Calculated properties

orthorhombic CaAuAs (Amm2, No. 38); HSE06; N(E) within ~0.4 eV of E_F: 0.168 states/eV per atom
ScPt2Ni (Cmmm); r²SCAN; N(E) within ~0.4 eV of E_F: 0.510 states/eV per atom; spin polarization ratio near the Fermi energy: -52.66 %; largest local magnetic moment (spin contribution): 0.583 μ_B